## antiferrodistortive SrTiO3, cobalt replacing titanium, charge +1, spin 1, about C1 symmetry, nucleus: Ti with 6 O at 1.84 to 2.11 Å, 3.96 Å from the atom with the most spin
HSE06 results
remark: hardly checked against measurements for such a metal; a lower, rearranged state exists; some of the distortion may be the host's own
principal ⁴⁷Ti hyperfine value (smallest in size): -0.27 MHz
principal ⁴⁷Ti hyperfine value (middle in size): -0.29 MHz
principal ⁴⁷Ti hyperfine value (largest in size): 1.00 MHz
core-polarization part of the isotropic ⁴⁷Ti hyperfine coupling: 0.04 MHz

## anatase (TiO2), fluorine-yttrium pair (F_O–Y_Ti), charge +1, spin 1/2, about C2v symmetry, nucleus: Ti with 6 O at 1.82 to 2.14 Å, 2.14 Å from the atom with the most spin, mean of 2 alike
HSE06 results
remark: a lower, rearranged state exists
principal ⁴⁷Ti hyperfine value (smallest in size): 2.47 MHz
principal ⁴⁷Ti hyperfine value (middle in size): 2.83 MHz
principal ⁴⁷Ti hyperfine value (largest in size): 3.00 MHz
core-polarization part of the isotropic ⁴⁷Ti hyperfine coupling: -0.94 MHz